{"formula": "amorphous Ga-Zn-O with Ga:Zn = 1:1", "case": "Ga atom (bonded to 5 O; to 4 O without the defect; 3.38 Å from the defect) at an O vacancy with one H 2.2 Å away (charge -1; as H on metal; the missing O was bonded to 1 Ga and 3 Zn; the metals nearest to the vacant site are Zn at 1.5 Å, Zn at 1.9 Å, Zn at 2.1 Å, Ga at 2.3 Å and Ga at 3.4 Å)", "xc": "r2SCAN", "remark": "not checked against measurements; a learned potential made the glass; the structure isn't a minimum in HSE06; metals trap two of the electrons; without the cell's charged background, about 0.2 eV higher per unit of positive charge; with the core hole its sign may differ", "initial-state Ga 1s binding-energy shift (relative to its element's mean in the defect-free film) [eV]": -0.14, "initial-state Ga 1s binding-energy shift (relative to the same atom without the defect) [eV]": -0.28}
{"formula": "amorphous Ga-Zn-O with Ga:Zn = 2:1", "case": "Ga atom (bonded to 4 O; 2.48 Å from the defect) at interstitial H (charge +1; as a hydroxyl; nearest metals Ga at 2.4 Å, Zn at 2.5 Å, Ga at 2.5 Å, Ga at 2.6 Å and Zn at 3.3 Å)", "xc": "r2SCAN", "remark": "not checked against measurements; a learned potential made the glass; without the cell's charged background, about 0.2 eV higher per unit of positive charge; with the core hole its sign may differ", "initial-state Ga 1s binding-energy shift (relative to its element's mean in the defect-free film) [eV]": 0.14, "initial-state Ga 1s binding-energy shift (relative to the same atom without the defect) [eV]": 0.21}